First-principles data

| Compound | System | Method | Remark | Solution energy (taking up rock-salt CaO and giving off wurtzite ZnO) [eV per Ca] | Vacuum-level step change abs(ΔE_vac(doped) − ΔE_vac(undoped)) [eV] |
|---|---|---|---|---|---|
| (10-10)-cut slab of B4 (wurtzite, P63mc) ZnO with 6 cationic layers and vacuum on both sides | 2×1 cell, bare, doped with 1 Ca for Zn per 34 Å² cell, dopants in the middle layers | LDA on r2SCAN+rVV10 geometries | not checked against measurements | 0.472 | 0.14 |